{"compound": "CClAs", "space_group": "I4mm", "system": "P = 1.5 GPa", "method": "r²SCAN+D3(BJ)", "calculated band-gap energy [eV]": 2.53}